DFT results

| crystal | case | functional | remark | energy of the initial state relative to the neutral site alone and H2 in the gas [eV] | energy of the transition state relative to the neutral site alone and H2 in the gas [eV] | energy of the final state relative to the neutral site alone and H2 in the gas [eV] |
|---|---|---|---|---|---|---|
| a-HfO2/a-SiO2 interface with a nearby oxygen vacancy | 1.5 Å into the amorphous SiO2 from interface 1, total charge 0, reaction: the O vacancy + H2 → 2 H on its cations | RPBE | one path at one site in one model; the H2 is bound to the site; not checked against measurements | 0.52 | 0.72 | -0.06 |
| an O vacancy near the interface of Si4O5N2 on Si(001) | 0.3 Å into the amorphous Si4O5N2 from interface 1, total charge 0, reaction: Si-Si + H2 → Si-H + H-Si | r²SCAN | one path at one site in one model; not checked against measurements | 0.57 | 1.96 | -0.25 |
| a regular In-O bond near the interface of amorphous SiO2 on amorphous InGaZnO4 (model 2) | 0.2 Å into the amorphous SiO2 from interface 2, total charge 0, reaction: In-O + H2 → In-H + H-O | HISS | one path at one site in one model; may include a change elsewhere in the stack; not checked against measurements | 0.02 | 1.41 | 1.07 |